DFT results

FeO₆RuSr (space group P-31c), (0001) biaxial strain, ε_∥ = -4.5%, ε_⊥ = 0 / r2SCAN / magnetic moment per atom 0.67 μB per atom
CeFe₂Zn₃ (space group P6/mmm) / LDA / electronic density of states near the Fermi level (within about 0.4 eV) 1.437 states/eV per atom / largest local spin magnetic moment μ_spin 1.650 μB
CTi₆Zn₂ (space group Fm-3m) / BEEF-vdW (remark: doubtful: it includes the strain energy of another functional's geometry) / heat of formation -0.27 eV atom⁻¹
B₇N₅P₂ (space group I-4m2) / PBEsol / heat of formation -0.70 eV atom⁻¹
AsKSr (space group P4/nmm) / LAK / photon energy at which the absorption coefficient reaches 10 μm⁻¹ 2.369 eV / R(589 nm) 24.73 % / real refractive index (589 nm) 2.956 / extinction coefficient k at 589 nm 0.242 / real refractive index (193 nm) 0.731 / extinction coefficient k at 193 nm 1.104
In₃Se₄ (space group R-3m), [1-100] axis strained uniaxially by -2.4% / HSE06+D3(BJ) / electronic density of states near the Fermi level (within about 0.2 eV) 0.147 states/eV per atom / energy relative to the unstrained structure 3.410 meV atom⁻¹ / uniaxial stress σ (positive in tension) -1.996 GPa
Ca2PtAu (space group Amm2), +2.4% uniaxial strain along [100] / PBEsol / wavenumber of the lowest-lying optical phonon at the Brillouin zone centre (negative if imaginary) 68.09 1/cm
Ca₂InPt₂ (space group C2/c), under biaxial strain of +0.5% in the (100) plane / r2SCAN / maximum distance from Ca to its first-shell neighbors 3.768 Å / lattice strain Δd/d_0 of the (100) planes -0.515 %
AgPd₄Re (space group Pmmm) / BEEF-vdW / calculated E_gap 0.00 eV
Cd₂GaNaO₄ (space group I-42m) / PBEsol / heat of formation -1.47 eV atom⁻¹
C4H12Br4FeP (space group F-43m) / HISS (remark: doubtful: the result may have an error that comes from the set-up or the analysis) / directionally averaged hole effective mass (harmonic mean) 1.359 m₀
GeSc₂Te₄ (space group I-4m2) / optB88-vdW / heat of formation -0.93 eV atom⁻¹
Ag₆Ni (space group R-3m) / PET-OMat-S (machine-learned potential) / heat of formation 0.12 eV atom⁻¹
Pt2NiCu5 (space group C2/m) / PBEsol / volume 12.5 Å^3/atom
Li₂UO₄ (lithium uranate) (space group I4/mmm) / r2SCAN / heat of formation -2.70 eV atom⁻¹ [measured: Li2UO4 (Pnma): formation enthalpy = -1968.2 kJ/mol, or -2.9141 eV/atom (298.15 K)]
BiFeIn₂O₆ (space group R3) / MACE-MPA-0 (machine-learned potential) (remark: not the ground state) / incompressibility 144 GPa
Cr₂Ta₅ (space group C2/m) / PBEsol (remark: without LO-TO splitting) / top zone-centre optical mode 251 1/cm
Ba2SrWO6 (space group C2/m), +2.25% biaxial strain in the (010) plane / PET-OMAD-S (machine-learned potential) / volume 16.0 Å^3/atom
Co₂Mg₃Mn (space group P4/mmm), lattice parameters set to MnCo₂Tl₃ values / HISS / calculated E_gap 0.00 eV
CuGa₄Ni₅ (space group P4/mmm), under biaxial strain of -2.4% in the (001) plane / r2SCAN / unit cell dimension a 2.811 Å / unit cell dimension c 14.72 Å / volumetric mass density 9.079 g/cc / mean nearest-neighbour distance 2.464 Å / shortest Ni–neighbor distance in the first coordination shell 2.434 Å / maximum distance from Ni to its first-shell neighbors 2.993 Å
LuN₂Y (space group P-3m1) / HSE06 / calculated smallest direct gap 1.592 eV / median energy of optical excitations 5.377 eV
In2Ga2Sn3 (space group P-1) / r2SCAN / calculated E_gap 0.00 eV
CdMg₅ (space group P-62m) / BEEF-vdW / electronic density of states near the Fermi level (within about 0.2 eV) 0.376 states/eV per atom
Ca₂SnO₄ (calcium orthostannate) (space group Pbam), under biaxial strain of +1.5% in the (010) plane / HSEsol / calculated smallest direct gap 4.314 eV [measured: unstrained Ca2SnO4 (Pbam): band gap = 5.05 eV]
Co₇Fe (space group Pmmm) / r2SCAN / volumetric mass density 8.886 g/cc / mean nearest-neighbour distance 2.468 Å / unit cell dimension a 2.489 Å / lattice parameter b 4.970 Å / unit cell dimension c 7.074 Å / minimum distance from Co to any other atom 2.459 Å
Pt5InGe (space group P4/mmm), +0.75% biaxial strain in the (001) plane / HSE06 / calculated E_gap 0.00 eV
AuCa₂IO₂ (space group R-3m), under biaxial strain of +0.75% in the (10-10) plane / LDA / volume 20.2 Å^3/atom
HfSe₈Ti₂Zr, two-dimensional (2D) nanosheet, uniaxial strain ε_yy = -0.5%, y in-plane and ⊥ shortest lattice vector / TASK / electron affinity χ 5.20 eV
Ca₃OZn (space group Pm-3m), under biaxial strain of -2% in the (110) plane / HSE06 / volume 22.1 Å^3/atom
AlAs₂In₃Sb₂ (space group Amm2), lattice parameters set to In₃AlP₂Sb₂ values / HSE06 / calculated E_gap 0.66 eV
MoNbTe₄ (space group Amm2), ε = +1.6% along [100], all other strain components zero / vdW-DF-C09 / electronic density of states near the Fermi level (within about 0.2 eV) 0.593 states/eV per atom
MgSnCl6 (space group P312) / PBEsol / stiffness matrix element C33 65.24 GPa / stiffness matrix element C44 20.06 GPa / polycrystalline Poisson's ratio ν (Hill average) 0.269 / longitudinal sound velocity v_l (polycrystalline) 4.312 km s⁻¹ / transverse acoustic velocity v_T in polycrystalline form 2.425 km s⁻¹ / Debye temperature Θ_D from the average sound velocity 283.1 K